First-principles data

With r²SCAN+U shifted to the HSE06 gap, we obtain for CrVO4-type TiPO4 (space group Cmcm) a n_∞ of 1.81, a high-frequency dielectric constant ε_∞ of 3.29, a RI at 589 nm of 1.85, a Δn(λ → ∞) of 0.124, a refractive-index anisotropy at 589 nm of 0.136 and a reciprocal dispersive power of 35. With r²SCAN+rVV10 shifted to the HSE06 gap, we obtain for CuP4Se4I (space group Cmce) a n_∞ of 2.58, a high-frequency dielectric constant ε_∞ of 6.67, a RI at 589 nm of 2.82, a Δn(λ → ∞) of 0.299, a refractive-index anisotropy at 589 nm of 0.381 and an E_onset (direct absorption, α = 1/μm) of 2.67 eV. With r²SCAN+rVV10 shifted to the HSE06 gap, we obtain for ordered RbI0.2Cl0.8 (space group C2/m) a n_∞ of 1.59, a high-frequency dielectric constant ε_∞ of 2.53, a RI at 589 nm of 1.61, a Δn(λ → ∞) of 0.003, a refractive-index anisotropy at 589 nm of 0.004 and a reciprocal dispersive power of 40. As measured, ScF3 (Pm-3m) has a refractive index of 1.401 (at 589 nm, only one index listed). With r²SCAN shifted to the HSE06 gap, we obtain for ScF3 (space group Pm-3m) a n_∞ of 1.42, a high-frequency dielectric constant ε_∞ of 2.01, a RI at 589 nm of 1.43, a reciprocal dispersive power of 75, an E_onset (direct absorption, α = 1/μm) of 9.31 eV and a theoretical absorption threshold measured from the band-gap energy of 0.51 eV. Calculations on K2CdSb(SH)S3 (space group P-1) with r²SCAN+rVV10 shifted to the HSE06 gap yield a n_∞ of 2.13, a high-frequency dielectric constant ε_∞ of 4.53, a RI at 589 nm of 2.23, a Δn(λ → ∞) of 0.139, a refractive-index anisotropy at 589 nm of 0.179 and a reciprocal dispersive power of 14. Calculations on Li2PbSiSe4 (space group Cm) with r²SCAN shifted to the HSE06 gap yield a n_∞ of 2.69, a high-frequency dielectric constant ε_∞ of 7.25, a RI at 589 nm of 3.04, a Δn(λ → ∞) of 0.066, a refractive-index anisotropy at 589 nm of 0.137 and an E_onset (direct absorption, α = 1/μm) of 2.56 eV. With r²SCAN shifted to the HSE06 gap, we obtain for BaSrV4N8 (space group P-31m) a n_∞ of 2.84, a high-frequency dielectric constant ε_∞ of 8.07, a RI at 589 nm of 3.28, a Δn(λ → ∞) of 0.029, a refractive-index anisotropy at 589 nm of 0.019 and an E_onset (direct absorption, α = 1/μm) of 2.37 eV. Calculations on CsNa2TaO4 (space group I-42m) with r²SCAN shifted to the HSE06 gap yield a n_∞ of 1.70, a high-frequency dielectric constant ε_∞ of 2.90, a RI at 589 nm of 1.73, a Δn(λ → ∞) of 0.011, a refractive-index anisotropy at 589 nm of 0.012 and a reciprocal dispersive power of 45.